compound; system; method; remark; magnetic moment summed over the atomic spheres of the H2O at 161.8 fs [μB]
rearranged form of bare monoclinic HfO2(001), then modified (added HCl: 11.4 per nm²); recoil ejection of H2O from the surface, kick along the outward normal to the group H2O as a whole, which has 1 O-Hf bond to the surface and whose O lies 2.31 Å below the highest atom, 1.06 nm² cell at 0 K, one trajectory after a recoil of 1.796 eV; r²SCAN molecular dynamics; may be off, as the trajectory didn't conserve energy well; 0.00